Computed values

1. LaY2In3 (space group P4/mmm), (110) surface, 8.0 Å film: PBEsol (remark: doubtful: the cells may differ in a second way, such as a distortion that only some of them made, so their differences needn't come from the stated change) density of states within about 0.2 eV of the Fermi energy 1.289 states/eV per atom
2. (110)-oriented Y$_{3}$AgZn$_{2}$ surface (space group P4/mmm), 10.0-Å-thick slab: PBEsol density of states within about 0.2 eV of the Fermi energy 1.009 states/eV per atom
3. In3Se4 (space group C2/m), (110) surface, 11.4 Å film: HSE06 density of states within about 0.2 eV of the Fermi energy 0.209 states/eV per atom
4. (10$\bar{1}$0)-oriented CoSn surface (space group P6$_{3}$/mmc), 6.7-Å-thick slab: r²SCAN density of states within about 0.2 eV of the Fermi energy 0.879 states/eV per atom
5. (110)-oriented Y$_{5}$CuIn$_{4}$ surface (space group P4/mmm), 7.4-Å-thick slab: vdW-DF2 density of states within about 0.2 eV of the Fermi energy 0.929 states/eV per atom
6. (001)-oriented Sr$_{5}$Sn$_{2}$ surface (space group C2/c), 8.4-Å-thick slab: PBEsol density of states within about 0.2 eV of the Fermi energy 0.708 states/eV per atom
7. CoPtNi$_{2}$Si$_{5}$ (space group P3m1): r2SCAN+rVV10 density of states within about 0.2 eV of the Fermi energy 0.359 states/eV per atom
8. Ni$_{2}$Sn (space group P6$_{3}$/mmc): HSE06 density of states within about 0.2 eV of the Fermi energy 0.410 states/eV per atom
9. MnPSe$_{4}$ (space group C2/m), 2D slab, 2-layer: HSE06 density of states within about 0.2 eV of the Fermi energy 0.272 states/eV per atom, spin polarisation of the electronic states near the Fermi level -4.32 %, maximum spin magnetic moment on a single atom 3.518 μ_B
10. (010)-oriented Au$_{7}$Zn$_{2}$Ga$_{2}$ surface (space group Imm2), 18.5-Å-thick slab: HISS density of states within about 0.2 eV of the Fermi energy 0.228 states/eV per atom
11. IrPtGe2 (space group P21/m), (001) surface, 18.6 Å film: r²SCAN density of states within about 0.2 eV of the Fermi energy 0.282 states/eV per atom
12. TiPt2Al, (110) film, about 8 Å thick, with In for the outermost Al: HSE12s density of states within about 0.2 eV of the Fermi energy 0.471 states/eV per atom, spin polarisation of the electronic states near the Fermi level 1.43 %, maximum spin magnetic moment on a single atom 1.045 μ_B
13. (100)-oriented CuInSn surface (space group P4/nmm), 11.2-Å-thick slab: r²SCAN (remark: doubtful) density of states within about 0.2 eV of the Fermi energy 0.423 states/eV per atom
14. (10$\bar{1}$0)-oriented Mn$_{2}$Ga$_{2}$Ge surface (space group P$\bar{3}$m1), 7.1-Å-thick slab: r²SCAN density of states within about 0.2 eV of the Fermi energy 0.434 states/eV per atom, spin polarisation of the electronic states near the Fermi level -22.11 %, maximum spin magnetic moment on a single atom 3.923 μ_B
15. WRh (space group P4/mmm): r2SCAN+rVV10 density of states within about 0.2 eV of the Fermi energy 0.461 states/eV per atom, mean Fermi velocity ⟨v$_{F}$⟩ 7.542 10⁵ m/s
16. Li$_{3}$SmBi$_{2}$ (space group P$\bar{3}$m1): PBEsol (remark: doubtful) density of states within about 0.2 eV of the Fermi energy 1.780 states/eV per atom
17. (11$\bar{2}$0)-oriented ordered YTe$_{0.5}$S$_{0.5}$ surface (space group R3m), 9.9-Å-thick slab: HSE06 density of states within about 0.2 eV of the Fermi energy 0.508 states/eV per atom
18. (100)-oriented MgZr$_{3}$N$_{4}$ surface (space group I4/mmm), 4.5-Å-thick slab: PBEsol (remark: doubtful) density of states within about 0.2 eV of the Fermi energy 0.326 states/eV per atom
19. Ta$_{3}$WMo$_{2}$ (space group P4/mmm): r²SCAN density of states within about 0.2 eV of the Fermi energy 0.707 states/eV per atom
20. Ti$_{2}$Al (space group P$\bar{6}$2m): r²SCAN density of states within about 0.2 eV of the Fermi energy 0.590 states/eV per atom
21. (001)-oriented YZr$_{5}$In$_{6}$ surface (space group Immm), 20.0-Å-thick slab: LDA density of states within about 0.2 eV of the Fermi energy 0.864 states/eV per atom
22. (100)-oriented GdScGe surface (space group I4/mmm), 6.3-Å-thick slab: HSE06 density of states within about 0.2 eV of the Fermi energy 0.461 states/eV per atom, spin polarisation of the electronic states near the Fermi level 47.04 %, maximum spin magnetic moment on a single atom 7.487 μ_B
23. HfNi2Si2 (space group P4/nmm), (100) surface, 7.4 Å film: HSE06 density of states within about 0.2 eV of the Fermi energy 0.407 states/eV per atom
24. Sr2Pt4Si3 (space group I-4m2): HSE06 density of states within about 0.2 eV of the Fermi energy 0.445 states/eV per atom
25. Mn$_{3}$Ga$_{2}$Al$_{2}$, slab model of the (100) surface, ≈8-Å-thick layer, indices in the ordered crystal's lattice basis: LDA density of states within about 0.2 eV of the Fermi energy 0.674 states/eV per atom, spin polarisation of the electronic states near the Fermi level -20.96 %, maximum spin magnetic moment on a single atom 3.357 μ_B
26. TiMo2Al2 (space group P4/mbm), (100) surface, 6.7 Å film: HSE06 density of states within about 0.2 eV of the Fermi energy 0.481 states/eV per atom
27. Hf$_{2}$Ta$_{3}$, slab model of the (001) surface, ~9 Å thick ({433} of the parent cubic lattice), outermost Hf replaced by Zr: vdW-DF2 density of states within about 0.2 eV of the Fermi energy 1.176 states/eV per atom
28. (010)-oriented Pt$_{5}$Al surface (space group Cmmm), 11.7-Å-thick slab: LDA (remark: doubtful) density of states within about 0.2 eV of the Fermi energy 0.811 states/eV per atom
29. MnRu$_{3}$ (space group Pmmn): TASK density of states within about 0.2 eV of the Fermi energy 0.864 states/eV per atom
30. CaNiSiGe$_{2}$ (space group I4mm): TM density of states within about 0.2 eV of the Fermi energy 0.323 states/eV per atom
31. Hf$_{2}$WGa$_{2}$ (space group P4/mbm): PBEsol density of states within about 0.2 eV of the Fermi energy 0.511 states/eV per atom
32. (100)-oriented LaY$_{2}$In surface (space group I$\bar{4}$m2), 9.5-Å-thick slab: vdW-DF-cx density of states within about 0.2 eV of the Fermi energy 1.427 states/eV per atom